First-principles data

At the r2SCAN+rVV10 level, the reaction O-H* + O-La(OH)2* → (O)2La(OH)* + H2O (condensation; following O-H* + LaCp3 → O-La(C5H5)2* + CpH and then O-La(C5H5)2* + H2O → O-La(C5H5)(OH)* + CpH and then O-La(C5H5)(OH)* + H2O → O-La(OH)2* + CpH; the grafted La is bonded to two O and three OH of the surface) on amorphous SiO<sub>2</sub> with 4.1 × 10¹⁴ OH groups/cm² (cell area 1.45 nm²) (remark: one patch of a glass that a learned potential made; other bonds change too; charges from the smooth valence density) shows a Bader charge of the reacting H atom at the transition state of 0.66 e and a Bader charge of the reacting La atom at the transition state of 2.25 e. According to r2SCAN+rVV10, the reaction O-H* + O-Mg(OH)* → (O)2Mg* + H2O (condensation; following O-H* + MgCp2 → O-Mg(C5H5)* + CpH and then O-Mg(C5H5)* + H2O → O-Mg(OH)* + CpH; the grafted Mg is bonded to one O and two OH of the surface) on hydroxylated Al<sub>2</sub>O<sub>3</sub>(0001) of the α phase, with 15.3 bridging OH groups per nm² (cell area 1.37 nm²) (remark: charges from the smooth valence density) has a Bader charge of the reacting H atom at the transition state of 0.63 e and a Bader charge of the reacting Mg atom at the transition state of 1.67 e.